First-principles data

Task: estimate the r²SCAN result for FeCo2 (Cmmm).
Answer: Re(ε) at 633 nm -1.0 and optical dielectric constant (imaginary part, 633 nm) 17